Simulation summary

r2SCAN meta-GGA run on BPt3Rh4Ru2 (C2/m, monoclinic) finished: net magnetization = 0.00 μB/atom
HSE06 hybrid DFT run on F6NaP (R-3m, rhombohedral) finished: net magnetization = 0.00 μB/atom
GGA-PBE run on Au2CaY (Fm-3m, cubic) finished: net magnetization = 0.00 μB/atom
r2SCAN meta-GGA run on Co5Lu (F-43m, cubic) finished: net magnetization = 1.33 μB/atom
r2SCAN meta-GGA run on Ba2AgO3 (Immm) finished: net magnetization = 0.00 μB/atom
r²SCAN+rVV10 run on BiEu4OSb (I4mm, tetragonal) finished: net magnetization = 4.00 μB/atom
r²SCAN+U run on Al4Mn3O12Sc (Im-3, cubic) finished: net magnetization = 0.00 μB/atom
r²SCAN+rVV10 run on CF2Sc2 (P6_3mc, hexagonal) finished: net magnetization = 0.00 μB/atom
r2SCAN meta-GGA run on Al3Ni2Sc (P6/mmm, hexagonal) finished: net magnetization = 0.00 μB/atom
HSE06 hybrid DFT run on CaNNbO2 (Pmc2_1, orthorhombic) finished: net magnetization = 0.00 μB/atom
r²SCAN+U run on INa2NiO6 (P1, triclinic) (remark: the magnetic order is undecided) finished: net magnetization = 0.10 μB/atom
r2SCAN meta-GGA run on OsNb4N3H2 (P-6m2) finished: net magnetization = 0.00 μB/atom
r²SCAN+rVV10 run on Bi2Cs2Pt (Cmcm, orthorhombic) (remark: the magnetic order is undecided) finished: net magnetization = 0.00 μB/atom
r²SCAN+U run on CsF6Mn (Pa-3, cubic) (remark: the magnetic order is undecided) finished: net magnetization = 0.25 μB/atom
r2SCAN meta-GGA run on F6In2NaY (Fm-3m, cubic) finished: net magnetization = 0.00 μB/atom
r2SCAN meta-GGA run on RePt2Ag (R-3m) finished: net magnetization = 0.00 μB/atom